{"formula": "NaLaHf₂O₆", "sg": "P4/mmm", "case": "lattice fixed to that of NaLaTi₂O₆", "xc": "TPSS", "remark": "doubtful", "m_h* (harmonic average over directions) [m0]": 0.752}
{"formula": "Cu2InGaO4", "sg": "P-3m1", "xc": "DFT (LDA)", "remark": "doubtful", "m_h* (harmonic average over directions) [m0]": 3.001}
{"formula": "InP₃O₉", "sg": "Cc", "xc": "DFT (PBE)", "remark": "doubtful", "m_h* (harmonic average over directions) [m0]": 3.448}
{"formula": "ordered YSc₂.₅In₀.₅N₄", "sg": "C222", "xc": "SCAN", "m_h* (harmonic average over directions) [m0]": 0.401}